Simulation summary

MoPdZr2 [P4/mmm]
functional: DFT-PBEsol
⟨ρλ⟩ (orientational average): 13.01 10⁻¹⁶ Ω m²
ab-plane ρ × λ: 12.15 10⁻¹⁶ Ω m²
product of resistivity and electron mean free path along the c direction: 15.15 10⁻¹⁶ Ω m²
polycrystalline Poisson's ratio ν (Hill average): 0.355
aggregate compressional wave velocity VP: 5.038 km/s
transverse acoustic velocity vT in polycrystalline form: 2.386 km/s